DFT results

Q: What does r2SCAN+D4 give for an oxygen atom occupying a selenium lattice site (3-fold site) in laitakarite (Bi4Se3) in #166 (1-in-12 replacement)?
A: The substitutional energy is -0.5 eV.

Q: What does HISS give for trigonal Nb2CN in #156?
A: The average DOS within approximately ±0.4 eV of the Fermi level is 0.283 states/eV per atom.

Q: What does DD-RSH-CAM give for a neutral tellurium vacancy in tetragonal Y2O2Te in #139 (25-atom supercell)?
A: The calculated largest spacing between adjacent energy levels near the Fermi level is 2.178 eV.

Task: estimate the HSE06 hybrid DFT result for ZrNb2VN4 in Pmm2.
Answer: average DOS within approximately ±0.4 eV of the Fermi level 0.296 states/eV per atom

Q: What does HSE06 hybrid DFT give for a (110)-oriented surface of fergusonite LaNbO4 (14.6 Å slab)?
A: The mean distance to the closest neighbouring atom is 1.944 Å, the slab thickness d between the centres of the outermost atoms is 13.83 Å and the closest atom–atom distance is 1.818 Å.

Q: What does BEEF-vdW give for a thallium atom occupying a lead lattice site in tetragonal Pb2FeNbO6 in #139 (1-in-6 replacement) (remark: not the ground state)?
A: The average DOS within approximately ±0.4 eV of the Fermi level is 0.220 states/eV per atom, the spin polarisation in the vicinity of the Fermi level is -21.32 % and the largest on-site spin moment is 3.968 μ_B.

Task: estimate the DFT-LDA result for a (001)-oriented surface of tetragonal Y2ZrAs3 in #139 (16.8 Å slab).
Answer: average DOS within approximately ±0.2 eV of the Fermi level 0.358 states/eV per atom

Task: estimate the r2SCAN-L result for a neutral palladium vacancy (site 1 of 5) in tetragonal ordered Zr0.5Ti0.5Pd7 in #123 (supercell size: 32 atoms, reference: pure elements) (remark: doubtful: it includes the strain energy of another functional's geometry).
Answer: formation energy E_f 1.2 eV

Task: estimate the r2SCAN+rVV10 result for an antimony atom occupying a silicon lattice site in orthorhombic ordered Sn0.25Si0.25Ge0.5 in #38 (1-in-8 replacement).
Answer: calculated HOMO-LUMO gap 0.000 eV

Q: What does HSE06 hybrid DFT give for a (101)-oriented surface of tetragonal Cs2PoCl2Br4 in #139 (12.5 Å slab)?
A: The surface energy γ is 0.0 J m⁻².

Task: estimate the r2SCAN+SOC result for a (11-20)-oriented surface of rhombohedral BaMgAuZn in #160 (9.4 Å slab).
Answer: E_vac − E_F 3.1 eV

Q: What does HSEsol give for a (110)-oriented surface of cubic LaNiBi in #216 (9.4 Å slab) (remark: doubtful: it includes the strain energy of another functional's geometry)?
A: The surface energy γ is 1.0 J m⁻².

Q: What does MS-PBEl give for Cd2Sn2AsP3 in Fmm2?
A: The excess enthalpy over a mechanical mixture of P-4m2 CdSnAs2 and P-4m2 CdSnP2 is 2.745 meV atom⁻¹.

Q: What does optB88-vdW give for a carbon atom occupying an oxygen lattice site (next to 2 Mg and 2 Ti) in karrooite (MgTi2O5) in #63 (1-in-30 replacement) (remark: doubtful)?
A: The calculated largest spacing between adjacent energy levels near the Fermi level is 0.696 eV.
In the lab, undoped MgTi2O5 (pseudobrookite, Cmcm) shows a band gap of 3.4 eV.

Q: What does r2SCAN+D3(BJ)-ATM give for a (100)-oriented surface of orthorhombic Nb2WTiO8 in #65 (6.8 Å slab) (remark: doubtful: it includes the strain energy of another functional's geometry)?
A: The surface energy γ is 1.0 J m⁻².

Task: estimate the HSE06 hybrid DFT result for a (110)-oriented surface of orthorhombic InGa2Sb3 in #36 (4.3 Å slab).
Answer: surface energy γ 0.4 J m⁻²

Task: estimate the DFT (PBEsol) result for a neutral Mn-on-Ge antisite in a sheet of Mn2GeI6 (36-atom cell) (remark: not the ground state).
Answer: electron affinity χ 4.2 eV

Q: What does HSE06 hybrid DFT give for a neutral zinc vacancy (5-fold site) in tetragonal Ca2Zn3Ga4Sn in #115 (30-atom supercell)?
A: The average DOS within approximately ±0.4 eV of the Fermi level is 0.264 states/eV per atom.

Q: What does WC give for a (11-20)-oriented surface of rhombohedral Ag3Cu4 in #166 (4.1 Å slab) (remark: doubtful: it includes the strain energy of another functional's geometry)?
A: The surface energy γ is 1.6 J m⁻².

Q: What does HSE06 hybrid DFT give for orthorhombic VAl4O7 in #63?
A: The calculated largest spacing between adjacent energy levels near the Fermi level is 2.936 eV, the calculated HOMO-LUMO gap is 2.325 eV and the largest on-site spin moment is 2.433 μ_B.

Q: What does HSE06 hybrid DFT give for the (100) surface of Sr4PbS5 in I4/mmm (8.4 Å film)?
A: The ionization energy is 4.9 eV.

Q: What does DFT (PBEsol) give for orthorhombic ZnGeSbP in #24?
A: The G_VRH is 35.16 GPa, the aggregate Young's modulus Y (VRH) is 89.17 GPa, the highest zone-center phonon frequency of the computed cell is 327.9 cm-1, the excess enthalpy over a mechanical mixture of I-42d ZnGeP2 and I-42d ZnGeSb2 is 61.99 meV atom⁻¹, the ν_VRH is 0.268 and the longitudinal sound velocity v_l (polycrystalline) is 4.659 km s⁻¹.

Q: What does DFT (PBEsol) give for a phosphorus atom occupying a gallium lattice site in tetragonal Ga2S2Te in #109 (1-in-12 replacement)?
A: The substitutional energy is 2.2 eV.

Q: What does HISS give for a copper atom occupying a vanadium lattice site in scheelite-type LuVO4 in #88 (1-in-4 replacement) (remark: doubtful)?
A: The calculated largest spacing between adjacent energy levels near the Fermi level is 1.102 eV.
In experiments on undoped LuVO4 (I41/amd), the band gap is 3.8 eV (single crystal).